Calculated properties

Ru in place of one Si atom 0.5 Å below the Si/Ti-terminated C54-TiSi2(131) surface, axes a < b < c, Ru relaxes off the site by RPBE on rescaled rev-vdW-DF2 geometries (remark: the same calculation in rev-vdW-DF2 missed its lab check on pure metals; a host atom moved far off its site) → substitution energy (Ru taken from solid Ru, Si returned to solid Si) 0.24 eV, segregation energy (from the like site 4.6 Å deep, negative if this site is favored) -1.07 eV
(101) surface of α-cristobalite SiO2 with 4.9 Q³ silanols/nm², gain peak (mostly the rock of CH3 bonded to C) in the infrared difference spectrum (after less before, reacting groups only, field normal to the surface, 20 cm-1 line width) of the step O-H* + Hf(NEt2)4 → O-Hf(NEt2)3* + HNEt2, 1.6 nm² cell by r2SCAN+rVV10 (remark: such values missed their lab check in r2SCAN+rVV10; the product may have lower forms) → harmonic wavenumber 1102 cm-1
near-interfacial V_O in a stack of nitrided SiO2 on the polar basal planes of 4H-SiC, 0.4 Å into the amorphous SiO2 from interface 1, the Si face, (0001), of 4H-SiC against nitrided SiO2, total charge +1, reaction: Si-H-Si → Si-Si + H on a nearby anion by HSE06 + transition-state theory with a kT/h prefactor (remark: one path at one site in one model; not checked against measurements) → log10 of the zero-point-corrected forward rate per second (at 125 °C) -8.8, log10 of the zero-point-corrected forward rate per second (at 400 °C) 0.3, log10 of the zero-point-corrected reverse rate per second (at 125 °C) -1.0, log10 of the zero-point-corrected reverse rate per second (at 400 °C) 4.9
rutile germania [P42/mnm, No. 136], Ni(Ge) defect, charge -2, spin 1, about D2h symmetry, nucleus: Ni with 6 O at 1.99 to 2.01 Å, part of the defect and with the most spin by r2SCAN on HSE06 geometries (remark: transition-metal guests' couplings missed their lab check; much of the isotropic part may be the PAW potential's error; the orbital term is left out, and may be large) → isotropic ⁶¹Ni hyperfine coupling a 63.6 MHz
CH3CH2CH2C on Al-terminated Ni2Al3(10-11) by r2SCAN+rVV10//rev-vdW-DF2 (remark: the same calculation in rev-vdW-DF2 missed its lab check) → formation energy (against CH4(g) and H2(g)) 2.27 eV
niobium disilicide [P6222, No. 180], solute Sb atoms, rich limits set by the pure elements or spontaneous vacancies, ignoring other compounds by PBEsol on r2SCAN geometries (remark: not checked against measurements) → equilibrium activation energy of diffusion as an interstitial, from its most stable site (Nb-rich) 6.30 eV, equilibrium activation energy of diffusion as an interstitial, from its most stable site (Si-rich) 5.31 eV
bare (001) facet of the β polymorph of Mo2N, ordered monolayer of the carboxylic acid C5H10O2 (R-COOH → RCOO* + ½ H2, R = butyl), 3.69 molecules per nm², 2 per cell by rev-vdW-DF2 (remark: not checked against measurements; r2SCAN+rVV10's magnetism here may be an artefact) → work function of the uncoated surface 4.13 eV
aluminum nitride, (H(i)–Sc(Al)) defect complex, charge 0, spin 1/2, about Cs symmetry, nucleus: N with 3 Al at 1.87 to 1.88 Å, 1 Sc at 2.11 Å and 1 H at 2.15 Å, 2.15 Å from the atom with the most spin by PBEsol on HSE06 geometries (remark: this charge is never the stable one) → isotropic ¹⁴N hyperfine coupling a 8.04 MHz, axial ¹⁴N hyperfine coupling b (A∥ = a + 2b) 3.59 MHz, quadrupole coupling eQVzz/h of ¹⁴N -0.69 MHz, net spin on the atom (in its Voronoi cell) 0.068 electrons
monoclinic zirconium dioxide [P21/c, No. 14], (F(O)–Al(Zr)) defect complex, charge +1, spin 1/2, on the O site with 3 Zr at a mean 2.09 Å, about C1 symmetry, nucleus: O with 3 Zr at 2.13 to 2.24 Å and 1 O at 2.38 Å, with the most spin by PBEsol on HSE06 geometries (remark: a lower, rearranged state exists) → isotropic ¹⁷O hyperfine coupling a -29.8 MHz, axial ¹⁷O hyperfine coupling b (A∥ = a + 2b) -80.5 MHz, quadrupole coupling eQVzz/h of ¹⁷O -7.68 MHz, net spin on the atom (in its Voronoi cell) 0.528 electrons
substitutional yttrium on an tantalum site in a-Ni50Ta50, mean over sites by PBEsol on r2SCAN geometries (remark: not checked against measurements; a learned potential made the glass; only 2 sites gave a value) → substitution energy (against bulk Y and bulk Ta) 1.32 eV
a-Al2O3 between two TiN(001) contacts (5.2 extra O/nm²), N atom (bonded to 5 Ti at 2.07 to 2.20 Å; 3.1 Å from the defect's centre; in the electrode's outer plane) at N on O's site (1.9 Å into the amorphous Al2O3 from the electrode's outer plane) in a stack by r2SCAN ΔSCF (remark: atoms' shifts narrowly missed their lab check; one small model of the interface; the stack has a lower, rebuilt form) → core-level N 1s binding-energy shift (relative to the same atom without the defect) -0.15 eV
F-terminated Si(100)-(2×1), one F per dimer atom, etch step F(g) → F (on the site's own Ge), with the surface's Si-Si and Ge-F parted, and Si-F formed (the first reaction of F• near the Ge-Si back bond of (*Si)GeF3; once the site has reacted with 2 F2; Ge in place of the reacting Si atom), 1.18 nm² cell by r2SCAN+rVV10 (remark: not checked against measurements) → reaction energy (from the separated reactants to the product) -3.63 eV